DFT results

LiNdTi2O6 [Pmc21] was studied in r2SCAN shifted to the HSE06 gap (remark: 4f levels left out), where its direct absorption onset at α = 1 μm⁻¹ equals 4.84 eV, its theoretical offset of the absorption onset above the band gap equals 0.12 eV, its direct absorption onset at α = 10 μm⁻¹ equals 4.99 eV, its coefficient of direct absorption for 589 nm light equals 0.00 per μm and its theoretical maximum power conversion efficiency of a 0.5 μm thick solar cell from direct absorption equals 0.0 %.
Within r2SCAN+U shifted to the HSE06 gap, KVO2Cl [P21/m] is found to have a direct absorption onset at α = 1 μm⁻¹ of 3.65 eV, a theoretical offset of the absorption onset above the band gap of 0.13 eV, a direct absorption onset at α = 10 μm⁻¹ of 4.03 eV, a coefficient of direct absorption for 589 nm light of 0.00 per μm and a theoretical maximum power conversion efficiency of a 0.5 μm thick solar cell from direct absorption of 0.6 %.
Within r2SCAN shifted to the HSE06 gap, LiCuF2 [R-3m] is found to have a direct absorption onset at α = 1 μm⁻¹ of 4.82 eV, a theoretical offset of the absorption onset above the band gap of 1.21 eV, a direct absorption onset at α = 10 μm⁻¹ of 4.86 eV, a coefficient of direct absorption for 589 nm light of 0.00 per μm and a theoretical maximum power conversion efficiency of a 0.5 μm thick solar cell from direct absorption of 0.0 %.
thallium uranate (Tl2UO4) [I4/mmm] was studied in r2SCAN shifted to the HSE06 gap, where its direct absorption onset at α = 1 μm⁻¹ equals 3.87 eV, its theoretical offset of the absorption onset above the band gap equals 0.81 eV, its direct absorption onset at α = 10 μm⁻¹ equals 4.41 eV, its coefficient of direct absorption for 589 nm light equals 0.00 per μm and its theoretical maximum power conversion efficiency of a 0.5 μm thick solar cell from direct absorption equals 0.4 %.
Within r2SCAN shifted to the HSE06 gap, YTiSbO6 [P-31c] is found to have a direct absorption onset at α = 1 μm⁻¹ of 4.93 eV, a theoretical offset of the absorption onset above the band gap of 0.18 eV, a direct absorption onset at α = 10 μm⁻¹ of 5.07 eV, a coefficient of direct absorption for 589 nm light of 0.00 per μm and a theoretical maximum power conversion efficiency of a 0.5 μm thick solar cell from direct absorption of 0.0 %.
Within r2SCAN shifted to the HSE06 gap, YAgW2O8 [P1] is found to have a direct absorption onset at α = 1 μm⁻¹ of 3.68 eV, a theoretical offset of the absorption onset above the band gap of 0.19 eV, a direct absorption onset at α = 10 μm⁻¹ of 4.22 eV, a coefficient of direct absorption for 589 nm light of 0.00 per μm and a theoretical maximum power conversion efficiency of a 0.5 μm thick solar cell from direct absorption of 0.6 %.
Sr2MnSn2O8 [C2/m] was studied in r2SCAN+U shifted to the HSE06 gap, where its direct absorption onset at α = 1 μm⁻¹ equals 4.41 eV, its theoretical offset of the absorption onset above the band gap equals 0.25 eV, its direct absorption onset at α = 10 μm⁻¹ equals 4.64 eV, its coefficient of direct absorption for 589 nm light equals 0.00 per μm and its theoretical maximum power conversion efficiency of a 0.5 μm thick solar cell from direct absorption equals 0.0 %.
NaTlTiO3 [C2/c] was studied in r2SCAN shifted to the HSE06 gap, where its direct absorption onset at α = 1 μm⁻¹ equals 4.06 eV, its theoretical offset of the absorption onset above the band gap equals 0.21 eV, its direct absorption onset at α = 10 μm⁻¹ equals 4.30 eV, its coefficient of direct absorption for 589 nm light equals 0.00 per μm and its theoretical maximum power conversion efficiency of a 0.5 μm thick solar cell from direct absorption equals 0.0 %.
Within r2SCAN+U shifted to the HSE06 gap, TlFeF6 [P-31c] is found to have a direct absorption onset at α = 1 μm⁻¹ of 4.89 eV, a theoretical offset of the absorption onset above the band gap of 0.39 eV, a direct absorption onset at α = 10 μm⁻¹ of 5.25 eV, a coefficient of direct absorption for 589 nm light of 0.00 per μm and a theoretical maximum power conversion efficiency of a 0.5 μm thick solar cell from direct absorption of 0.0 %.
PdAs2F8 [C2/m] was studied in r2SCAN+rVV10 shifted to the HSE06 gap, where its direct absorption onset at α = 1 μm⁻¹ equals 3.53 eV, its theoretical offset of the absorption onset above the band gap equals 0.75 eV, its direct absorption onset at α = 10 μm⁻¹ equals 4.72 eV, its coefficient of direct absorption for 589 nm light equals 0.00 per μm and its theoretical maximum power conversion efficiency of a 0.5 μm thick solar cell from direct absorption equals 1.7 %.
Rb3TiBr6 [P21/c] was studied in r2SCAN+U+rVV10 shifted to the HSE06 gap, where its direct absorption onset at α = 1 μm⁻¹ equals 2.79 eV, its theoretical offset of the absorption onset above the band gap equals 0.04 eV, its direct absorption onset at α = 10 μm⁻¹ equals 4.15 eV, its coefficient of direct absorption for 589 nm light equals 0.00 per μm and its theoretical maximum power conversion efficiency of a 0.5 μm thick solar cell from direct absorption equals 1.5 %.
Within r2SCAN+rVV10 shifted to the HSE06 gap, C16H16FNO3 [P21] is found to have a direct absorption onset at α = 1 μm⁻¹ of 3.46 eV, a theoretical offset of the absorption onset above the band gap of 0.02 eV, a direct absorption onset at α = 10 μm⁻¹ of 3.47 eV, a coefficient of direct absorption for 589 nm light of 0.00 per μm and a theoretical maximum power conversion efficiency of a 0.5 μm thick solar cell from direct absorption of 1.3 %.
KTl2CrBr6 [R-3] was studied in r2SCAN+U+rVV10 shifted to the HSE06 gap, where its direct absorption onset at α = 1 μm⁻¹ equals 3.04 eV, its theoretical offset of the absorption onset above the band gap equals 0.42 eV, its direct absorption onset at α = 10 μm⁻¹ equals 3.56 eV, its coefficient of direct absorption for 589 nm light equals 0.00 per μm and its theoretical maximum power conversion efficiency of a 0.5 μm thick solar cell from direct absorption equals 4.1 %.
Mg6CoMnO8 [P4/mmm] was studied in r2SCAN+U shifted to the HSE06 gap, where its direct absorption onset at α = 1 μm⁻¹ equals 4.89 eV, its theoretical offset of the absorption onset above the band gap equals 1.28 eV, its direct absorption onset at α = 10 μm⁻¹ equals 5.06 eV, its coefficient of direct absorption for 589 nm light equals 0.00 per μm and its theoretical maximum power conversion efficiency of a 0.5 μm thick solar cell from direct absorption equals 0.1 %.
barium hexafluorosilicate (BaSiF6) [R-3m] was studied in r2SCAN shifted to the HSE06 gap, where its direct absorption onset at α = 1 μm⁻¹ equals 10.91 eV, its theoretical offset of the absorption onset above the band gap equals 0.74 eV, its direct absorption onset at α = 10 μm⁻¹ equals 11.43 eV, its coefficient of direct absorption for 589 nm light equals 0.00 per μm and its theoretical maximum power conversion efficiency of a 0.5 μm thick solar cell from direct absorption equals 0.0 %.
Pa2PoO7 [R-3m] was studied in r2SCAN shifted to the HSE06 gap, where its direct absorption onset at α = 1 μm⁻¹ equals 4.63 eV, its theoretical offset of the absorption onset above the band gap equals 0.11 eV, its direct absorption onset at α = 10 μm⁻¹ equals 4.65 eV, its coefficient of direct absorption for 589 nm light equals 0.00 per μm and its theoretical maximum power conversion efficiency of a 0.5 μm thick solar cell from direct absorption equals 0.0 %.